| Crystal | Case | Functional | Remark | F 1s core-electron binding energy shift (ΔCEBE) relative to F bound to Xe in an isolated XeF2 molecule [eV] |
|---|---|---|---|---|
| amorphous HfO2 with 6.7 F per nm² | F atom (bonded to 2 Hf of the surface) of reacted XeF2 (split into Xe (with no bond to the surface) and 2 × F (on Hf)), coverage 0.84 per nm² | PBEsol ΔSCF on r2SCAN+rVV10 geometries | not checked against measurements; one small patch, and a learned potential made the glass; the surface is metastable, as it has a lower form; other products may be lower | 0.01 |